We ran r²SCAN on He interstitial at the Lomer dislocation in Ge in Fd-3m (Burgers vector 1/2⟨110⟩, line along ⟨110⟩, glide plane (001), core structure: 5/7 ring, one defect per 16.1 Å of line) (remark: the crystal between the cell's cores is strongly sheared) and found that its shortest bond length of He at the dislocation core in the 0 charge state is 2.90 Å, its net atomic charge of He at the dislocation core from Löwdin population analysis, charge state 0 is 0.03 e, its separation between the most favourable binding site and the centre of the dislocation core in charge state 0 is 0.0 Å and its ΔV/V (Voronoi) of its most favorable site in the clean core (q = 0) is 5.8 %.